First-principles data

PBE run on ordered Si0.5Sn0.5 [#166] finished: density of states within about 0.2 eV of the Fermi level = 0.233 states/eV per atom
PBEsol run on ordered HfS1.5Se0.5, 2D sheet (remark: doubtful) finished: ionization energy = 6.18 eV
PBE+U run on H4MgO2BrCl [Cm] (remark: doubtful) finished: hole mass (harmonic mean over directions) = 1.583 m_e
PBE+D3(BJ) run on indium(II) sulfide [#12], -1% (001) biaxial strain finished: mean electron effective mass = 0.29 m_e; vs expt.: unstrained InS (orthorhombic, Pnnm): electron mass 0.4 m_e